## freestanding ZrO2 membrane with (011) faces and 8 cation layers, derived from the monoclinic P21/c polymorph, after adsorption of 4 H2O per 38 Å² on each of the two surfaces
r2SCAN on r2SCAN+rVV10 geometries results
remark: the same calculation in r2SCAN+rVV10 missed its lab check
γ_surf (mean of both faces, relative to the crystal and free H2O at 0 K): -0.52 J/m²
E_ads per H2O on the clean slab (negative if exothermic): -1.251 eV